DFT results

crystal; space group; case; theory; result
BaCaCuO₃; C2/m; at 300 kelvin; r2SCAN; "lattice thermal conductivity κL 4.2 W/(m·K); monoisotopic lattice thermal conductivity 4.2 W/(m·K); phonon thermal conductivity κph in grains of size 100 nm 3.0 W/(m·K); phonon thermal diffusivity 1.7 mm²/s; constant-volume volumetric heat capacity ρc_v 2.44 MJ/(m³ K); heat-capacity-weighted anharmonic phonon linewidth as a percentage of frequency 2.7"
Mg4SnSi; R-3m; at 600 K; r2SCAN; "lattice thermal conductivity κL 2.6 W/(m·K); monoisotopic lattice thermal conductivity 2.6 W/(m·K); phonon thermal conductivity κph in grains of size 100 nm 2.0 W/(m·K); phonon thermal diffusivity 1.5 mm²/s; constant-volume volumetric heat capacity ρc_v 1.73 MJ/(m³ K); heat-capacity-weighted anharmonic phonon linewidth as a percentage of frequency 3.5"
CaAu2F8; P4/mcc; at 300 K; r2SCAN; "lattice thermal conductivity κL 1.5 W/(m·K); monoisotopic lattice thermal conductivity 1.5 W/(m·K); phonon thermal conductivity κph in grains of size 100 nm 1.3 W/(m·K); phonon thermal diffusivity 0.71 mm²/s; constant-volume volumetric heat capacity ρc_v 2.16 MJ/(m³ K); heat-capacity-weighted anharmonic phonon linewidth as a percentage of frequency 4.6"
Sr₂Sb₂O₇; Imma; at 600 kelvin; r2SCAN; "lattice thermal conductivity κL 2.2 W/(m·K); monoisotopic lattice thermal conductivity 2.2 W/(m·K); phonon thermal conductivity κph in grains of size 100 nm 1.9 W/(m·K); phonon thermal diffusivity 0.77 mm²/s; constant-volume volumetric heat capacity ρc_v 2.82 MJ/(m³ K); heat-capacity-weighted anharmonic phonon linewidth as a percentage of frequency 5.2"
Ca₃BiAs; Pmmn; at 300 kelvin; r2SCAN+rVV10; "κL along a 1.0 W/(m·K); κ_lat (b axis) 1.0 W/(m·K); lattice thermal conductivity κl in the c direction 0.67 W/(m·K)"
YWN₃; C2/c; at 300 kelvin; r2SCAN; "κL along a 6.2 W/(m·K); κ_lat (b axis) 4.9 W/(m·K); lattice thermal conductivity κl in the c direction 10 W/(m·K)"
Li₂MnSiO₄; Pc; at 600 kelvin; r2SCAN+U; "lattice thermal conductivity κL 3.6 W/(m·K); monoisotopic lattice thermal conductivity 3.6 W/(m·K); phonon thermal conductivity κph in grains of size 100 nm 2.9 W/(m·K); phonon thermal diffusivity 1.0 mm²/s; constant-volume volumetric heat capacity ρc_v 3.48 MJ/(m³ K); heat-capacity-weighted anharmonic phonon linewidth as a percentage of frequency 4.0"
TlSe-type TlInSe₂; -; at 300 kelvin; r2SCAN+rVV10; "lattice thermal conductivity κL 0.75 W/(m·K); monoisotopic lattice thermal conductivity 0.75 W/(m·K); phonon thermal conductivity κph in grains of size 100 nm 0.67 W/(m·K); phonon thermal diffusivity 0.51 mm²/s; constant-volume volumetric heat capacity ρc_v 1.45 MJ/(m³ K); heat-capacity-weighted anharmonic phonon linewidth as a percentage of frequency 6.1"
Mn₂GaCr₃S₈; R-3m; at 600 kelvin; r2SCAN; "κL along a 5.3 W/(m·K); κ_lat (b axis) 5.3 W/(m·K); lattice thermal conductivity κl in the c direction 4.9 W/(m·K)"
Sr₄CrTaO₈; Cmmm; at 300 kelvin; r2SCAN+U; "lattice thermal conductivity κL 4.1 W/(m·K); monoisotopic lattice thermal conductivity 4.1 W/(m·K); phonon thermal conductivity κph in grains of size 100 nm 3.1 W/(m·K); phonon thermal diffusivity 1.7 mm²/s; constant-volume volumetric heat capacity ρc_v 2.44 MJ/(m³ K); heat-capacity-weighted anharmonic phonon linewidth as a percentage of frequency 2.9"
Lu₂ZnO₄; C2/m; at 300 kelvin; r2SCAN; "κL along a 3.6 W/(m·K); κ_lat (b axis) 3.2 W/(m·K); lattice thermal conductivity κl in the c direction 3.7 W/(m·K)"
CuPtGaO₄; Imma; at 600 kelvin; r2SCAN; "lattice thermal conductivity κL 3.5 W/(m·K); monoisotopic lattice thermal conductivity 3.5 W/(m·K); phonon thermal conductivity κph in grains of size 100 nm 2.7 W/(m·K); phonon thermal diffusivity 1.0 mm²/s; constant-volume volumetric heat capacity ρc_v 3.49 MJ/(m³ K); heat-capacity-weighted anharmonic phonon linewidth as a percentage of frequency 5.7"